Simulation summary

According to ωB97X-D3(BJ), gaseous ZrCl3(OCH2CF3)⁻ (doublet, anion of: trichloro(2,2,2-trifluoroethoxo)zirconium) has a largest Cl-Zr-O angle of 140 degrees.